We ran transition-state theory with Eckart tunneling on PBE0-D3(BJ)//ωB97X-D3(BJ) on the gas-phase ligand exchange RhCl3 + Si(CH3)3(N(CH3)2) → Rh(N(CH3)2)Cl2 + SiCl(CH3)3 (remark: not checked against measurements; in ωB97M-V at 300 °C it's limited by collisions, so only an upper bound; a ground state's spin is unsure; needs a change of spin, so may be far slower; overstated, as the saddle lies below the reactants) and found that its log10 of the HPL rate coefficient (cm³ molecule⁻¹ s⁻¹) on the singlet PES at 100 °C is -9.6, its log10 of the HPL rate coefficient (cm³ molecule⁻¹ s⁻¹) on the singlet PES at 200 °C is -9.5, its log10 of the HPL rate coefficient (cm³ molecule⁻¹ s⁻¹) on the singlet PES at 300 °C is -9.6 and its log10 of the HPL rate coefficient (cm³ molecule⁻¹ s⁻¹) on the singlet PES at 400 °C is -10.1.
When Mg on Ga's site next to Zn on Ga's site in wurtzite GaN (space group P63mc) (charge 0, spin 1, about Cs symmetry, nucleus: Ga with 4 N at 1.94 to 1.95 Å, 4.91 Å from the atom with the most spin, mean of 2 alike) is calculated with PBEsol on HSE06 geometries (remark: probably depends on the cell's size; not a gapped ground state in this method; the isotropic part lacks core polarization), the Fermi contact term for ⁶⁹Ga is -14.2 MHz and the axial hyperfine coupling constant b of ⁶⁹Ga (with A∥ = a + 2b) is 1.00 MHz.
When a recoil event initiated on the aluminum sublattice of AlAs (space group F-43m) (PKA coordinated by 4 As, 144-atom supercell, 0 K, recoil direction [-1 0.15 0.55], 46° from the direction to a bonded neighbor, impact parameter 1.1 Å with the As atom 4.6 Å ahead, single trajectory, PKA energy 29.7 eV) is calculated with PBEsol on r2SCAN geometries (remark: not checked against measurements), the max. PE over trajectory frames (perfect lattice taken as zero) is 19.66 eV.
When the deprotonation of [WO2(C2H4O2)2(OH)2] to [WO2(C2H3O2)2(OH)(H2O)]⁻ and H⁺ in aqueous solution (ligand, in any protonation state: acetate) is calculated with PBE0-D3(BJ)/SMD//B3LYP-D4 with 12 explicit outer waters (remark: the same calculation in ωB97M-V/SMD missed its lab check; the method's mean absolute error on like measurements is 2.2 log units), the acidity constant pK_a at 25 °C is -0.9.
When ZrO2 (space group Pca21) (polar orthorhombic structure, axes b < c < a, in tension along [100], other stresses relaxed) is calculated with r²SCAN, the [010] lateral strain at a longitudinal tensile strain of 1% is -0.3 %, the [010] lateral strain at a longitudinal tensile strain of 2.5% is -0.7 %, the [010] lateral strain at a longitudinal tensile strain of 3.8% is -0.9 %, the [010] lateral strain at a longitudinal tensile strain of 4.4% is -1.0 %, the [010] lateral strain at a longitudinal tensile strain of 5% is -1.0 % and the [010] lateral strain at a longitudinal tensile strain of 5.3% is -1.0 %.
We ran r²SCAN on the V_Si–P complex in ZrSi2 (space group Cmcm) (most stable of the nonequivalent Si vacancy sites, P with 2 Si and 6 Zr neighbors) and found that its QTAIM atomic charge q(P) is -1.48 e and its Bader atomic volume of phosphorus is 20.0 Å³.
We ran HSE06 on r2SCAN geometries on an H atom (neighbours Ga at 1.65 Å (which has 3 O), In at 1.93 Å (4 O); nearest O at 2.46 and 2.48 Å) at an O vacancy with one H 3.7 Å away (charge -1; as H on metal; the missing O was bonded to 2 In and 1 Ga; the metals nearest to the vacant site are In at 2.0 Å, In at 2.0 Å, In at 3.4 Å, In at 3.4 Å and In at 3.5 Å) in amorphous InGaO_x (In/Ga = 3/1) (remark: such values missed their lab check, which had only other elements; a learned potential made the glass; metals trap two of the electrons, and in HSE06 such forms are almost never as stable as charge +1) and found that its electric quadrupole coupling constant C_Q of the ²H nucleus is 0.082 MHz and its EFG asymmetry parameter η is 0.13.
When the reaction Ru(dmbd)(CO)3* → Ru(CH3C(CH2)C(CH2)CH2)(CO)3* + H* on Al-terminated RuAl(100) precovered with 1.2 dmbd per nm² (1.61 nm² cell, dmbd: 2,3-dimethylbutadiene) is calculated with r2SCAN+rVV10//rev-vdW-DF2 (remark: the same calculation in rev-vdW-DF2 missed its lab check on clean surfaces' barriers; the barrier may be far too high, as the path may not begin at the reactant's lowest pose), the activation energy from the adsorbed reactant is 1.70 eV.
When an O atom (in CH3O; bonded to C, and to Ti of the surface; accepting an H bond from O) of the adsorbed product of the step OH* + MeOH → OMe* + H2O on hydroxylated anatase TiO2(001) surface (4.7 terminal OH/nm²) (adsorbed at an areal density of 0.78/nm²) is calculated with HSE06 ΔSCF on r2SCAN+rVV10 geometries (remark: not checked against measurements; the real surface's full reconstruction is left out; the product may have lower forms), the O 1s core-level shift (CLS) with respect to O bonded to H and C in gas-phase MeOH is -2.10 eV.
We ran rev-vdW-DF2 + harmonic transition-state theory on outward oxygen transport at the (10-11)-oriented ruthenium surface (weakest-bound of 10 O adatoms per supercell (15.1 atoms/nm²), from its preferred site 2.15 to 4.3 Å below the surface to its preferred subsurface site in the top 2.15 Å, others still adsorbed) (remark: not checked against measurements) and found that its log₁₀(k/s⁻¹) at 200 °C is 2.0, its log₁₀(k/s⁻¹) at 300 °C is 3.9 and its log₁₀(k/s⁻¹) at 400 °C is 5.3.
When an O atom (bonded to 2 In and 1 Zn; 2.64 Å from the defect) at an O vacancy (charge +2; the missing O was bonded to 1 In and 3 Zn; nearest metals Zn at 2.2 Å, Zn at 2.2 Å, In at 2.6 Å, Zn at 2.6 Å and Zn at 3.5 Å) in amorphous InZnO_x (In/Zn = 1/3) is calculated with r²SCAN (remark: such values missed their lab check; a learned potential made the glass), the ¹⁷O NMR quadrupolar coupling parameter C_Q is -4.22 MHz and the EFG asymmetry parameter η is 0.66.
We ran r2SCAN on HSE06 geometries on an Y_Hf-La_Hf pair in ferroelectric orthorhombic HfO2 (charge -1, spin 1/2, about C1 symmetry, nucleus: O with 1 O at 2.12 Å, 3 Hf at 2.18 to 2.23 Å and 1 Y at 2.40 Å, 2.12 Å from the atom with the most spin) (remark: this charge is never the stable one; the electron may be partly the host's own; in a test radical the isotropic part was over 25% off the all-electron value) and found that its a_iso(¹⁷O) is -76.8 MHz and its A_dip(¹⁷O) (A∥ = A_iso + 2A_dip) is -56.6 MHz.
We ran GGA-PBEsol on a single Cr adatom at a close-packed step on vicinal Ag(100) and found that its relative energy of the lower-edge step site (terrace = 0) is -0.418 eV.
We ran PBEsol on r2SCAN+rVV10 geometries on a freestanding (01-12)-oriented α-Al2O3 (corundum structure, R-3c) film 8 cation layers thick ((hkl) relative to a 4.8 Å × 4.8 Å × 13.0 Å cell, 2 × 2 in-plane supercell, adsorbate-free, 2 Mg on Al sites with 1 V_O per 97 Å² cell, dopants in the slab's central layers) (remark: not checked against measurements) and found that its solution energy (taking up rock-salt MgO and giving off corundum) is 1.562 eV per Mg and its absolute value of the change in the vacuum potential jump on dopant incorporation is 0.26 eV.
We ran r2SCAN+rVV10 on a Ni monomer on the bare WC(0001) surface with W termination and found that its nearest W neighbor distance in the transition-state geometry of the most favorable hop is 2.39 Å, its height above the topmost atom of the clean surface at the saddle point of the lowest-barrier hop is 1.84 Å, its atoms-in-molecules (AIM) charge at the saddle point of the minimum-barrier hop is -0.33 e and its abs(m_s) of the adatom from Hirshfeld partitioning, saddle point of the lowest-barrier hop is 0.77 μ_B.
When the reaction O-Sn(tBu)(NMe2)2* + NH3 → O-Sn(tBu)(NH2)(NMe2)* + HNMe2 (co-reactant's ligand exchange; following O-H* + Sn(tBu)(NMe2)3 → O-Sn(tBu)(NMe2)2* + HNMe2; the grafted Sn is bonded to one O of the surface) on α-cristobalite SiO2(101) surface with 4.9 single silanol groups/nm² (slab area 1.63 nm² per cell) is calculated with HSE06-D3(BJ)//r2SCAN+rVV10 with a CCSD(T) cluster correction (remark: not checked against measurements), the E_ads before reaction (negative = bound) is -0.66 eV, the reaction energy from separated reactants to separated products is 0.01 eV, the ΔE_rxn from separated reactants to products still adsorbed on the surface is -0.39 eV and the energy of desorption of the volatile reaction product is 0.41 eV.
We ran binary-encounter-Bethe (BEB) theory on G0W0 levels//ωB97X-D3(BJ) on gaseous MoOF (name: fluorooxomolybdenum) (remark: not checked against measurements) and found that its maximum total electron-impact ionization cross section is 7.71 Å² and its electron kinetic energy at the ionisation cross-section peak (E_peak) is 90 eV.
When wurtzite AlN alloyed with Zn and Ge at 12.5% and 12.5% of the cation sites, respectively (unstressed, one Al36Zn6Ge6N48 SQS, uniform polarity inversion across the flat-layer hexagonal state) is calculated with r²SCAN (remark: the same calculation in r2SCAN+rVV10 missed its lab check; real films switch at far lower fields), the forward intrinsic coercive field (maximum-slope estimate from the switching path) is 37.6 MV/cm and the intrinsic coercive field from the maximum slope of the switching path, backward is 36.7 MV/cm.
We ran RPBE on the S-decorated Σ5 (310)[001] symmetric tilt grain boundary in bcc W (areal solute density 1.26 atoms/nm²) (remark: the same calculation in r2SCAN missed its lab check) and found that its energy change on moving the solute from its most stable bulk W site to the most stable segregation site (negative if bound) is -2.58 eV.
We ran TASK on interstitial O at the interface between SiO2 and Si0.75Ge0.25(110) strained to the Si lattice (z = 3.3 Å into a-SiO2 (z = 0 at interface 1), nearest bonded atoms 2 Si at q = 0 and 2 Si at q = -2) (remark: one site in one model; shallow levels aren't counted; its rebonding leaves an atom further out short of a bond) and found that its equilibrium trap charge state with the Fermi level at E_v of Si0.75Ge0.25 is 0.00 e and its stable defect charge state at E_F = E_C of Si0.75Ge0.25 is -1 e.
When Hf0.5Zr0.5O2 in the tetragonal P42/nmc structure with 1.56% N and 1.56% F on the anion sublattice (fully relaxed, single Hf16Zr16O62NF SQS) is calculated with r²SCAN (remark: the same calculation in r2SCAN+rVV10 missed its lab check; the tetragonal cell has distorted in this method), the total energy relative to the ferroelectric orthorhombic phase (Pca21) is 52.8 meV per formula unit.
When a Zn_In-Hf_In pair in cubic In2O3 (charge +1, spin 1/2, on the In site with 6 O at a mean 2.19 Å and the In site with 6 O at a mean 2.19 Å, about C1 symmetry, nucleus: In with 6 O at 2.16 to 2.24 Å, 2.24 Å from the atom with the most spin) is calculated with PBEsol on HSE06 geometries (remark: a lower, rearranged state exists), the indium-115 quadrupole coupling constant eQV_zz/h is 146 MHz and the spin density integrated over the atom's Voronoi cell is -0.002 electrons.
When the reaction Ir(EtCp)* → Ir(cyclo[C(CH2CH2)CHCHCHCH])* + H* on Ir(100) is calculated with harmonic transition-state theory on rev-vdW-DF2 (remark: this method missed its lab check on barriers; an adsorbate's ring lies on the surface, and has nearly left its metal), the log₁₀(k_−1/s⁻¹), reverse step, per site with θ = 1 for each reacting adsorbate, T = 300 °C is 3.4.
We ran ωB97X-D3(BJ) on the activated complex in the gas-phase addition reaction between WO2Cl2 and H2S that gives WO(OH)(SH)Cl2 (via the spin-singlet route) and found that its interatomic distance R(H-S) of the cleaving bond is 1.62 Å, its H-S Mayer bond order (breaking bond) is 0.53, its incipient W–S bond distance is 2.60 Å, its Mayer bond order of the incipient W···S bond is 0.68, its incipient H–O bond distance is 1.24 Å and its Mayer bond order of the incipient H···O bond is 0.39.
When tetragonal (P42/nmc) Hf0.5Zr0.5O2 with Sc on 6.25% of the cation sites and Cl on 3.12% of the anion sites (stress-free, one quasi-random Hf15Zr15Sc2O62Cl2 cell) is calculated with r2SCAN+rVV10 (remark: not checked against measurements; the tetragonal cell is distorted, and is tetragonal only on average), the smallest pseudocubic lattice constant is 5.111 Å, the intermediate pseudocubic lattice parameter is 5.127 Å and the longest cell edge in the pseudocubic setting is 5.227 Å.
We ran r2SCAN-D4//ωB97X-D3(BJ) on an intermediate minimum on the potential energy surface for the gas-phase ligand exchange CuI + AlH(CH3)2 → CuH + Al(CH3)2I (singlet, with both the reactant and the product bonds) (remark: not checked against measurements) and found that its ΔH(298 K) relative to separated reactants is -182.6 kJ mol⁻¹.
When a vanadium-on-gallium substitution in zinc blende GaSb (space group F-43m) (spin-polarized, total moment 2 μB at charge state 0 and 3 μB at charge state -1) is calculated with HISS (remark: such values missed their lab check), the FWHM at 0 K of the luminescence from electron capture by a centre of charge 0 is 0.09 eV and the full width at half maximum of the emission band at 0 K for hole capture at charge -1 is 0.09 eV.
We ran r²SCAN on a Ga atom (bonded to 5 O; to 4 O without the defect; 3.33 Å from the defect) at an O vacancy (charge +2; the missing O was bonded to 2 In and 1 Ga; nearest metals In at 2.3 Å, In at 2.4 Å, Ga at 3.3 Å, In at 3.4 Å and In at 3.6 Å) in amorphous InGaO_x (In/Ga = 1/1) (remark: not checked against measurements; a learned potential made the glass; without the cell's charged background, about 0.2 eV higher per unit of positive charge; with the core hole its sign may differ) and found that its initial-state Ga 1s core-level shift (CLS) from the mean Ga binding energy in the defect-free film is 0.10 eV and its initial-state contribution to the Ga 1s binding energy shift, referenced to the same atom with no defect present is 0.18 eV.
We ran HSE on Ir on Si's site in 4H-SiC (space group P63mc) (4H polytype, charge -1, spin 1, on the hexagonal site of Si, about Cs symmetry, nucleus: Si with 4 C at 1.85 to 1.90 Å, 3.11 Å from the atom with the most spin, mean of 2 alike) (remark: the ground state is unsure) and found that its spin density integrated over the atom's Voronoi cell is 0.041 electrons, its atomic s spin population ρ_s (PAW sphere) is 0.003 electrons, its N_p↑ − N_p↓ in the atom's PAW sphere is 0.003 electrons and its integrated d spin density inside the atomic PAW sphere is 0.009 electrons.
When the aqueous cleavage of the Ge-O bond of Ge(GeH3)(OH)2-OGeH3 (a cluster model of germanium's native oxide) by HF (3 further explicit waters, etchant at 1 mol/L, associative path) is calculated with ωB97M-V/C-PCM//B3LYP-D4 (remark: this method missed its lab check), the Gibbs free energy barrier at 25 °C (largest rise from the reactants or any preceding minimum) is 59.2 kJ mol⁻¹ and the decadic logarithm of the Eyring–Polanyi rate per bond in s⁻¹ at 25 °C with etchant at 1 mol dm⁻³ is 2.4.
We ran rev-vdW-DF2 on the reaction Al(N(CH3)2)Br2* → Al(N(CH3)2)Br* + Br* on Al-terminated D023-ZrAl3(110) and found that its length of the breaking Al-Br bond in the transition state is 3.05 Å, its transition-state imaginary-mode wavenumber with immobile slab atoms, sign dropped is 42 cm-1, its Q_ads^TS (Bader, net) is -1.28 e and its ΔE_ZPE‡ for the forward reaction is -0.01 eV.
We ran r²SCAN on an O atom (bonded to 2 In and 1 Ga; 3.19 Å from the defect) at an O vacancy (charge +2; the missing O was bonded to 1 In and 2 Ga; nearest metals Ga at 2.1 Å, Ga at 2.2 Å, In at 2.3 Å, Ga at 3.2 Å and In at 3.5 Å) in amorphous InGaO_x (In/Ga = 2/1) (remark: not checked against measurements; a learned potential made the glass; without the cell's charged background, about 0.2 eV higher per unit of positive charge; with the core hole its sign may differ) and found that its initial-state O 1s core-level shift (CLS) from the mean O binding energy in the defect-free film is -0.54 eV and its initial-state contribution to the O 1s binding energy shift, referenced to the same atom with no defect present is 0.18 eV.